First-principles data

Formula & Symmetry & System & Theory & Remark & Result \\
\hline
TiMn2Cd & P4/mmm & - & r²SCAN-L & doubtful & total magnetic moment per atom 0.98 Bohr magnetons per atom \\
In3GaTe4 & Cmmm & Pb substituting for Ga, 1 in 4 & mTASK & - & electronic density of states near the Fermi level (within about 0.4 eV) 0.380 states/eV per atom \\
NiSn4 & P4/nbm & Al substituting for Sn, 3.12% Al & DFT (PBEsol) & - & cell parameter a 6.239 angstrom; c lattice constant 5.646 angstrom; mean dopant-site bond length (CN = 2) 2.562 angstrom; relative change in mean atomic volume -1.183 % \\
Fe5CoNi4 & P4/m & - & MEAM (force field) & doubtful: it relaxed to a cell whose proportions differ from the given one's by over 8% & G_H 69.31 GPa; Hill Young's modulus E_H 185.1 GPa; C11 271.5 GPa; C12 154.8 GPa; C13 134.0 GPa; C33 301.1 GPa \\
Ag2Cu2In & R-3m & - & HSE06 hybrid DFT & - & calculated band gap 0.00 eV \\
InGaBP3 & Cm, monoclinic & (010) slab, 5.5 Å film & DFT (PBEsol) & - & CBM depth below vacuum 4.94 eV \\
VWSn & I4/mmm, tetragonal & (110) slab, 6.7 Å film & PBEsol+DMFT & - & calculated band gap 0.00 eV \\
cubic Laves phase LaRh2 & - & Au replacing Rh (Au(Rh)), 1 in 16 & DFT-LDA & doubtful: the average over energy may be far from the value at the Fermi level itself, and can even change the other way & electronic density of states near the Fermi level (within about 0.4 eV) 0.635 states/eV per atom \\
Y6ScGaN8 & R-3m, rhombohedral & - & HSE06 hybrid DFT & - & calculated largest eigenvalue gap in the neighborhood of the Fermi level 1.239 eV; calculated energy gap between occupied and unoccupied states 1.239 eV \\
Zr6RuIn & R-3, rhombohedral & (10-10) slab, 7.0 Å film & r2SCAN meta-GGA & - & calculated band gap 0.00 eV \\
Fe4Pt2Pd2Ni & - & (100) thin film, about 11 Å thick (on the ordered crystal's own axes), with Mn for the outermost Pd & DFT (PBEsol) & - & total magnetic moment per atom 1.88 Bohr magnetons per atom \\
CaBi2O6 & P-31m, trigonal & - & DFT (PBEsol) & - & formation energy -1.41 eV atom⁻¹ \\
Hf2Ti4In3 & C2/m, monoclinic & (100) slab, 6.9 Å film & vdW-DF-cx & doubtful: it includes the strain energy of another functional's geometry & surface energy σ 1.99 J m⁻² \\
Mg3Ga & P-6m2, hexagonal & neutral H interstitial (H(i)), 48-atom cell & DFT (PBEsol) & doubtful & electronic density of states near the Fermi level (within about 0.4 eV) 0.411 states/eV per atom \\
W2Fe3Si & P63/mmc, hexagonal & - & PBEsol+DMFT & - & maximum PM-phase persistent d-shell moment 0.755 μ_B; largest instantaneous d-shell moment m_inst 1.875 μ_B; quasiparticle mass renormalization 1.910 \\
Ta2Fe3Sn & P63/mmc, hexagonal & - & DFT-LDA & - & electronic density of states near the Fermi level (within about 0.4 eV) 1.036 states/eV per atom; spin polarization ratio near the Fermi energy 8.99 %; maximum spin magnetic moment on a single atom 1.731 μ_B \\
PtNi3Al4 & I4/mmm, tetragonal & neutral vacant Al site (Vac(Al)) (next to 6 Al, 6 Ni and 2 Pt), 32-atom cell & HSEsol & - & electronic density of states near the Fermi level (within about 0.4 eV) 0.314 states/eV per atom \\
FeRhS4 & P21/c, monoclinic & (010) slab, 11.0 Å film & r2SCAN meta-GGA & - & avg. NN distance r_NN 2.199 angstrom; film thickness (nucleus to nucleus) 9.670 angstrom; closest atom–atom distance 2.145 angstrom \\
Hf2Mn3Fe & P63/mmc, hexagonal & - & PET-OMat-S (machine-learned potential) & - & formation energy -0.31 eV atom⁻¹ \\
Pd3Bi2S2 & I213 & Sb substituting for Bi, 1 in 8 & MACE-MPA-0 (machine-learned potential) & - & substitution energy E_sub -0.04 eV \\
FeCo3Pt & P21/m & (010) surface, 7.2 Å film & DFT (PBEsol) & - & electronic density of states near the Fermi level (within about 0.2 eV) 1.046 states/eV per atom; spin polarization ratio near the Fermi energy -71.11 %; maximum spin magnetic moment on a single atom 2.953 μ_B \\
Cu3SbTe4 & I-42m, tetragonal & (100) slab, 6.0 Å film & DFT (PBEsol) & - & surface energy σ 0.45 J m⁻² \\
Mg9InSn2 & P4/mmm, tetragonal & Pb replacing In (Pb(In)), 1 in 4 & r²SCAN+SOC & - & electronic density of states near the Fermi level (within about 0.4 eV) 0.362 states/eV per atom \\
RbGdTe4 & P4/nbm, tetragonal & S replacing Te (S(Te)), 1 in 16 & DFT (PBEsol) & - & net μ_spin per cell 27.96 μ_B; maximum spin magnetic moment on a single atom 6.963 μ_B \\
Ga3AlN2P2 & P1 & neutral P vacancy (site 4 of 4), 32-atom cell, from the pure elements & r2SCAN meta-GGA & - & E_form 2.61 eV \\
Cu2SiSe3 & Cc, monoclinic & (010) slab, 11.6 Å film & PET-OMat-S (machine-learned potential) & - & surface energy σ 0.26 J m⁻² \\
Cs2Cu2Cd2SeS3 & Cm & - & r2SCAN meta-GGA & - & incompressibility 22 GPa \\
NaBeP & P4/nmm, tetragonal & - & sX-LDA & - & m_e* 0.46 mₑ \\
BaPtAs2O8 & C2/m, monoclinic & Sn replacing As (Sn(As)), 1 in 6 & BLYP & doubtful: it includes the strain energy of another functional's geometry & substitution energy E_sub 0.64 eV \\
Nb8In & I4/mmm, tetragonal & (100) slab, 19.7 Å film & r2SCAN meta-GGA & - & surface energy σ 2.59 J m⁻² \\
Ca2NiWO6 & P21/c, monoclinic & (010) slab, 8.3 Å film & HSEsol & - & maximum spin magnetic moment on a single atom 1.749 μ_B \\
Mg3Pd3Ga2 & Cmcm, orthorhombic & (001) slab, 19.6 Å film & r2SCAN meta-GGA & - & electron work function 4.36 eV \\